First-principles data

CoO8P2Ti [P-1] by r²SCAN+U -> m*_DOS (electrons) 14 m_0, Nc at 300 K 1.3e+21 per cm³, energy distance to the next-lowest conduction band with the same spin orientation 0.00 eV, DOS effective mass m*_DOS (holes) 20 m_0, effective density of states in the valence band at 300 K 2.3e+21 per cm³, spacing between the uppermost valence band and the next one of like spin 0.00 eV
erbium oxyselenide [P-3m1] by DFT-r2SCAN -> m*_DOS (electrons) 1.0 m_0, Nc at 300 K 2.5e+19 per cm³, ΔE to next CB 1.73 eV, mh* 0.73 m_0, DOS effective mass m*_DOS (holes) 2.0 m_0, effective density of states in the valence band at 300 K 7e+19 per cm³
Ag2GeSSe2 [Cmc2_1] by r²SCAN+rVV10 -> m*_DOS (electrons) 0.13 m_0, Nc at 300 K 1.2e+18 per cm³, ΔE to next CB 0.99 eV, mh* 1.0 m_0, DOS effective mass m*_DOS (holes) 1.4 m_0, effective density of states in the valence band at 300 K 4.3e+19 per cm³
K2PbPaS4 [P2/m] by r²SCAN+rVV10 -> m*_DOS (electrons) 5.9 m_0, Nc at 300 K 3.6e+20 per cm³, energy distance to the next-lowest conduction band with the same spin orientation 0.10 eV, DOS effective mass m*_DOS (holes) 18 m_0, effective density of states in the valence band at 300 K 2e+21 per cm³, spacing between the uppermost valence band and the next one of like spin 0.07 eV
C18H28CoN6O12 [P-1] by r²SCAN+rVV10 -> m*_DOS (electrons) 8.7 m_0, Nc at 300 K 6.5e+20 per cm³, energy distance to the next-lowest conduction band with the same spin orientation 0.00 eV, energy separation to the opposite-spin conduction band minimum 0.00 eV, DOS effective mass m*_DOS (holes) 11 m_0, effective density of states in the valence band at 300 K 8.7e+20 per cm³
BeHgSe2 [P-4m2] by DFT-r2SCAN -> m*_DOS (electrons) 0.12 m_0, Nc at 300 K 1e+18 per cm³, ΔE to next CB 2.38 eV, mh* 0.60 m_0, DOS effective mass m*_DOS (holes) 1.2 m_0, effective density of states in the valence band at 300 K 3.2e+19 per cm³
gillespite-type CaCrO10Si4 by r²SCAN+U -> m*_DOS (electrons) 0.67 m_0, Nc at 300 K 1.4e+19 per cm³, energy distance to the next-lowest conduction band with the same spin orientation 0.35 eV, DOS effective mass m*_DOS (holes) 37 m_0, effective density of states in the valence band at 300 K 5.7e+21 per cm³, spacing between the uppermost valence band and the next one of like spin 0.00 eV
K2PuHfO6 [Fm-3m] by DFT-r2SCAN -> m*_DOS (electrons) 15 m_0, Nc at 300 K 1.5e+21 per cm³, energy distance to the next-lowest conduction band with the same spin orientation 0.00 eV, mh* 2.5 m_0, DOS effective mass m*_DOS (holes) 3.2 m_0, effective density of states in the valence band at 300 K 1.4e+20 per cm³